Simulation summary

disilicon dinitride oxide (Si2ON2) (Cmc21, no. 36), Ni interstitial by DD-RSH-CAM => nearest-neighbor Ni-Si distance (charge state -4) 2.36 angstrom